DFT results

monoclinic LiGeSiN$_3$ [No. 8] by PBE -> mean distance from Li to its 4 nearest neighbours 2.150 Å
orthorhombic Li$_3$La$_3$Si$_4$ (lithium lanthanum silicide) [No. 38] by PBEsol -> mean distance from Li to its 4 nearest neighbours 2.740 Å
monoclinic Li$_4$InVO$_6$ (lithium indium vanadium oxide) [No. 8] by PBEsol -> mean distance from Li to its 4 nearest neighbours 2.009 Å
NaLiNb2O6 [C2/c] by r2SCAN -> mean distance from Li to its 4 nearest neighbours 1.993 Å, mean distance from Na to its 4 nearest neighbours 2.352 Å